Ba-substituted m-phase Hf0.5Zr0.5O2 (P21/c) with a Ba cation fraction of 3.12% and a compensating O-vacancy fraction of 1.56%, stress-free, Zr16Hf15BaO63 SQS supercell, one configuration; LDA (remark: not checked against measurements); ⟨ε_∞⟩ 5.13
the reaction CH3CH(CH3)NC(CH3)N* → CH3C(CH3)NC(CH3)N* + H* on Co/Si-terminated CoSi(100); r²SCAN+rVV10//rev-vdW-DF2 (remark: the same calculation in rev-vdW-DF2 missed its lab check; the energy of spin polarization is rev-vdW-DF2's; the slab's lower magnetic state isn't used); E_a from the adsorbed reactant 0.94 eV
WF6/SiH4 thermal ALD of WSi2 (WF6 dosed first) on Si-terminated t-WSi2(112) (t = tetragonal), doses: 10 Pa for 2 s then 100 Pa for 10 s, with 5 s purges; a mean-field microkinetic model on rev-vdW-DF2 (worse than guessing on published processes) (remark: this model missed its lab check; some by-products' volatility is assumed; saturation is unsure, as dense layers rebuild the surface; no growth of WSi2; that may be false, as this functional puts deposition too far uphill); net GPC (Si, 100 °C) 0.00 atoms/nm²; net GPC (W, 100 °C) 0.00 atoms/nm²; net GPC (Si, 200 °C) 0.00 atoms/nm²; net GPC (W, 200 °C) 0.045 atoms/nm²
the reaction Ru(CH2CHCHCH2)(PhEt)(g) + 4 CH3OH(g) → Ru(s) + 3 CH3CH2CHCH2(g) + 4 HCHO(g), PhEt: ethylbenzene; ωB97M(2) with measured sublimation enthalpies (remark: the same calculation in ωB97M-V missed its lab check); ΔH_rxn(298 K) 2.17 eV
V_O defect in the interface region of a-Al2O3 on a-InGa3Zn2O8, a-Al2O3 side, 1.2 Å from interface 1, local coordination 2 Al + 1 Ga; HISS (remark: one site in one model; one charge is only metastable; a nearby site is lower; a lower state of another sort isn't counted; includes a wider rearrangement of the stack; not converged with the cell's size; a lower structure may be missing; the same calculation in HSE06 missed its lab check); E_t − E_v (+2/+1), a-InGa3Zn2O8 4.20 eV
PdSi (space group Pnma), Pd_Si-V_Si pair; GGA-PBEsol (remark: not checked against measurements); E_bind for Si vacancy and Pd on Si's site (energy cost of separating the pair) -0.18 eV
Cu3AsS4 (space group P-43m), structure optimized with r2SCAN; LAK; Fermi velocity averaged over the Fermi surface 3.62 ×10⁵ m/s
polar Pca2₁ phase of HfO2 with 6.25 cat.% Y and compensating vacancies on 1.56% of O sites, the Y filling adjacent cation planes perpendicular to b in turn, Hf30Y2O63 cell at zero stress, coherent polarization reversal via the tetragonal structure; r²SCAN (remark: the same calculation in r2SCAN+rVV10 missed its lab check; real films switch at far lower fields); E_c (intrinsic, max. path slope, forward) 15.8 MV/cm; intrinsic coercive field from the maximum slope of the switching path, backward 12.8 MV/cm
aqueous cleavage of the Si-N bond of Si(NH2)2(OH)-NHSiH3 (a cluster model of silicon nitride) by HO2⁻ (keeping its O-O bond), extra explicit waters: 3, etchant: 1 M, mechanism: associative, path: alternative to the lowest found; PBE0-D3(BJ)/SMD//B3LYP-D4 (remark: this method missed its lab check; ωB97M-V's Si-N barriers are far below those from measured etch rates); ΔG‡ at 25 °C (maximum rise in G from the reactants or any prior minimum) 48.3 kJ mol⁻¹
monoclinic HfO2 (space group P21/c), interstitial Mo, charge -3, spin 1/2, about C1 symmetry, nucleus: Hf with 7 O at 2.10 to 2.28 Å and 1 Mo at 2.55 Å, 2.55 Å from the atom with the most spin; HSE (remark: hardly checked against measurements for such a metal; this charge is never the stable one; the orbital term is left out, and may be large; the isotropic part lacks core polarization); ¹⁷⁷Hf isotropic hyperfine parameter a_iso 41.0 MHz; ¹⁷⁷Hf dipolar HFC A_dip (A∥ = A_iso + 2A_dip) 6.29 MHz
alpha-Al2O3 (space group R-3c), missing aluminum atom, charge +2, spin 3/2, about C1 symmetry, nucleus: Al with 6 O at 1.82 to 1.99 Å, 1.94 Å from the atom with the most spin; HSE (remark: a lower, rearranged state exists; the state is in doubt); quadrupole coupling constant C_Q(²⁷Al) 3.29 MHz; quadrupole asymmetry parameter 0.67; Voronoi spin population of the atom -0.007 electrons; N_s↑ − N_s↓ in the atom's PAW sphere -0.003 electrons; spin-up minus spin-down p occupation in the atom's PAW sphere -0.004 electrons; integrated d spin density inside the atomic PAW sphere -0.001 electrons
Ir(111), with a quarter layer of O in fcc hollows (2×2), C atom (bonded to 3 H and C) of intact adsorbed (1,3-cyclohexadiene)(methylcyclopentadienyl)iridium, coverage 0.98 per nm²; RPBE ΔSCF on r²SCAN+rVV10 geometries (remark: not checked against measurements; the hole is probably overscreened in this small cell); core-level C 1s binding-energy shift (relative to C bonded to 3 H and C in gaseous Ir(MeCp)(chd), after adding the adsorbate-free surface's work function) 0.96 eV
a-In–Ga–Zn–O with cation ratio In:Ga:Zn = 2:2:1, Ga atom (bonded to 4 O; 3.71 Å from the defect) at interstitial H (charge -1; as H on metal; nearest metals In at 1.9 Å, In at 2.0 Å, Ga at 2.8 Å, Ga at 3.0 Å and In at 3.3 Å); r²SCAN (remark: not checked against measurements; a learned potential made the glass; usually not the lowest form at this charge; without the cell's charged background, about 0.2 eV higher per unit of positive charge; with the core hole its sign may differ); initial-state contribution to the Ga 1s binding energy shift from the average over Ga atoms in the defect-free film -0.14 eV; initial-state chemical shift of the Ga 1s XPS binding energy from the same atom's defect-free value 0.05 eV
Si0.5Ge0.5(100)-(2×1), with one H on each dimer atom, etch step (*Ge)Si(OH)3 + H2O(g) → *GeH + Si(OH)4(g) (H2O breaking the last Si-Ge back bond; once the site has reacted with 2 H2O), at the Si that starts bonded to O at 1.63, O at 1.64, O at 1.64 and Ge at 2.39 Å, whose 2.39 Å bond breaks, 1.22 nm² cell; rev-vdW-DF2//r²SCAN+rVV10 (remark: r2SCAN+rVV10 missed its lab check on barriers; may include the relief of strain in an etched pit; one random arrangement of the alloy); reverse barrier height measured from the adsorbed product state 1.77 eV
otherwise H-saturated 4H-SiC(000-1), reaction H(g) + CH3* → CH2* + H2(g) (abstraction by a radical) at a surface C atom, adjacent C-H group, surface supercell of 0.98 nm²; rev-vdW-DF2//r²SCAN+rVV10 (remark: not checked against measurements); ΔE_ads before reaction (negative if bound) -0.10 eV; overall reaction energy, from separated reactants to separated products -0.48 eV; energy of reaction from isolated reactants to adsorbed products, before any product desorbs -0.54 eV; desorption energy of the gaseous product 0.06 eV
O absorbed interstitially just under the Si-terminated TaSi2(10-12) surface, O coverage 4.9 atoms/nm² (5 per cell), most weakly bound atom at its most stable site 2.15–4.3 Å below the surface, the rest staying adsorbed; RPBE on rescaled rev-vdW-DF2 geometries (remark: the same calculation in rev-vdW-DF2 missed its lab check on pure metals); ΔE relative to on-surface O 3.07 eV